DFT results

Crystal  Space group  Case  Theory  Remark  Result
Sn6O  P-31m  -  GFN1-xTB (tight binding)  doubtful: it relaxed to a cell whose proportions differ from the given one's by over 8%  C44 25.26 GPa; VRH Poisson's ratio 0.431; longitudinal sound velocity vl (polycrystalline) 4.807 km s⁻¹; vt (polycrystal) 1.668 km s⁻¹; Debye temperature ΘD from the average sound velocity 215.2 K
ZnAg2Ge  Fm-3m  on the lattice of LiAg2Ge  DFT (PBE)  -  density of states within about 0.2 eV of the Fermi energy 0.312 states/eV per atom; mean magnitude of the group velocity on the Fermi surface 9.686 10⁵ m/s; direction-averaged ωp 6.745 eV; direction-averaged ρλ 10.41 10⁻¹⁶ Ω m²
B6N5Sb  Amm2  -  PBE+D3  -  density of states within about 0.4 eV of the Fermi energy 0.131 states/eV per atom
Cu2GaAlO4  Pnnm  -1.5% (001) biaxial strain  CHGNet 0.3.0 (machine-learned potential)  -  volume per atom 10.6 Å³/atom
ScTaInC  P3m1  P3m1 ordering, 17% unlike pairs  RPBE  -  calculated band gap Eg 0.00 eV
RuCo2Ni2Si10  R-3m  +1% (0001) biaxial strain  DFT (PBEsol)  -  volume per atom 13.3 Å³/atom
trimolybdenum phosphide  I-42m  -  DFT (PBE)  doubtful: it includes the strain energy of another functional's geometry  E_form -0.36 eV/atom
LiZnNbO4  P4122  -0.8% uniaxial strain along [001]  DFT (PBEsol)  -  electron band mass 0.87 m0
NaLiI6O16  P-4  (100) plane strained biaxially by +1.6%, remaining dimensions unchanged  DFT (PBE)  -  calculated min. direct gap 3.139 eV
AlB3N4  Imm2  -  PET-OMat-S (machine-learned potential)  doubtful: it includes the strain energy of another functional's geometry  E_form -0.88 eV/atom
NaScTi2O6  I-42m  -  SevenNet-l3i5 (machine-learned potential)  -  lowest zone-centre optic mode frequency (negative when imaginary) -220.8 cm-1
bismuth tribromide  -  atomically thin sheet  PBEsol+D3(BJ)  -  ionization potential 7.04 eV
InGaAl2Se6  Pm  +3% [001]/[010] shear strain  DFT (PBEsol)  -  hole effective mass (harmonic mean over directions) 0.736 m0; strain energy 0.168 meV atom⁻¹; shear stress 0.066 GPa
Sn3Ge3Si2  P3m1  -  SevenNet-0 (machine-learned potential)  -  bulk modulus B 48 GPa
antimony(III) sulfide  Pnma  uniaxial [010] strain of +1.5%  PBE+D3(BJ)  -  strain energy 1.282 meV atom⁻¹; axial stress under uniaxial loading (tensile positive) 1.161 GPa
B2 ErZn  -  -  revPBE  -  total magnetic moment per atom 1.19 μ_B/atom
cadmium(II) iodide  -  atomically thin sheet  HSE06@PBE  -  calculated min. direct gap 3.609 eV
TiAl5  P-3m1  -  r2SCAN meta-GGA  -  density of states within about 0.4 eV of the Fermi energy 0.486 states/eV per atom
TiMo3S6Se2  -  atomically thin sheet, biaxial strain ε∥ = +1%  DFT (PBEsol)  doubtful: the gap is so narrow that the bands may be crossed or inverted  calculated band gap Eg 0.02 eV
Ag2TlSe2  I4/mmm  -  DFT (PBEsol)  -  volume per atom 23.0 Å³/atom
Pb3ZrTi2O9  P4mm  -  r2SCAN meta-GGA  doubtful: it relaxed to a cell whose proportions differ from the given one's by over 8%  hole effective mass (harmonic mean over directions) 0.547 m0
PtCu  R-3m  using the PtAg cell parameters  PW91  doubtful  density of states within about 0.2 eV of the Fermi energy 0.472 states/eV per atom
In3P2As  P3m1  -  r2SCAN meta-GGA  -  volume per atom 26.6 Å³/atom
LuHf2TaO8  I-4  -  SCAN  -  hole effective mass (harmonic mean over directions) 1.938 m0